Simulation summary

r²SCAN predicts that Ca₃NiZn₂ in Pnma, #62 has a Ni-site V_zz of 1.48 ×10²¹ V/m², a η_Q(Ni) of 0.06, a Ni quadrupolar coupling constant C_Q (absolute value) of 5.82 MHz and a highest Ni NQR frequency of 2.91 MHz.
HSE06 gives Ag3IrBr2F6 in C2/m a calculated minimum direct band gap of 0.44 eV.